At the r²SCAN level, LiMnCoGe [F$\bar{4}$3m] shows a magnetic moment per atom of 0.75 μB/atom.
According to r²SCAN+D3, MgF$_{2}$·5H$_{2}$O [Pbcn] has a magnetic moment per atom of 0.00 μB/atom.